compound  symmetry  system  theory  remark  result
GaN  -  complex formed by a N vacancy and a Mn-for-Ga substitution, charge +3, spin 2, about Cs symmetry, nucleus: Ga with 4 N at 1.93 to 1.99 Å, 3.12 Å from the atom with the most spin, mean of 2 alike  HSE06  -  quadrupole coupling eQVzz/h of ⁶⁹Ga 14.3 MHz; field-gradient asymmetry η 0.24; net spin on the atom (in its Voronoi cell) 0.009 electrons; net s spin on the atom (in its PAW sphere) 0.003 electrons; net p spin on the atom (in its PAW sphere) 0.007 electrons
beta-Ga2O3  C2/m  complex formed by a S-for-O substitution and a C-for-O substitution, charge +1, spin 1/2, on the O site with 3 Ga at a mean 1.91 Å and the O site with 3 Ga at a mean 1.91 Å, about C1 symmetry, nucleus: Ga with 5 O at 1.92 to 2.03 Å, 4.29 Å from the atom with the most spin  DD-PBE0 on HSE06 geometries  this charge is never the stable one  quadrupole coupling eQVzz/h of ⁶⁹Ga 25.8 MHz; net spin on the atom (in its Voronoi cell) 0.014 electrons